Simulation summary

compound & space group & theory & result \\
\hline
Cs5AgBi2 & R-3m & r²SCAN+rVV10 & hole eff. mass (ab plane) 1.0 m₀; hole effective mass along the c axis 0.97 m₀ \\
YAgS$_2$ & I4$_1$md & r2SCAN & hole eff. mass (ab plane) 0.42 m₀; hole effective mass along the c axis 5.0 m₀ \\
InAsSe$_3$S & P1 & r²SCAN+rVV10 & m*$_h$ (10° off [011]) 0.44 m₀; m*$_h$ (19° off [110]) 1.1 m₀; m*$_h$ (7° off [1$\bar{1}$1]) 2.3 m₀ \\
SrPt(PO$_4$)$_2$ & C2/m & r2SCAN & hole effective mass along b 1.9 m₀; hole mass along the a-axis 3.4 m₀ \\
CsBaNpO$_4$ & I4mm & r2SCAN & hole eff. mass (ab plane) 2.0 m₀ \\
Li$_3$OsH$_7$ & Cm & r2SCAN & hole mass along the a-axis 3.5 m₀; hole effective mass along b 6.0 m₀ \\
K5Cl4F & I4/mmm & r²SCAN+rVV10 & hole eff. mass (ab plane) 2.3 m₀ \\
CsBa2BiO5 & Immm & r2SCAN & hole effective mass along the c axis 2.1 m₀; hole effective mass along b 3.7 m₀; hole mass along the a-axis 4.3 m₀ \\